Calculated properties

Ba4Sr2Ca3 (space group C2/m), (100) surface, 9.4 Å film by MS1 (remark: doubtful: it includes the strain energy of another functional's geometry) -> specific surface energy 0.37 J m-2
Nb5C4N (space group R-3m), O substituting for N, 1 in 4 by PBEsol (remark: doubtful) -> substitutional energy -1.51 eV
D022 VNi3 (space group I4/mmm) by PBEsol (remark: doubtful: it relaxed to a cell whose proportions differ from the given one's by over 8%) -> electronic DOS in a window of about ±0.4 eV centered on the Fermi energy 0.819 states/eV per atom
Mo$_4$WNb$_2$ (space group Fmm2), (100) slab, 4.7 Å film by HSE06 (remark: doubtful: it includes the strain energy of another functional's geometry) -> specific surface energy 3.38 J m-2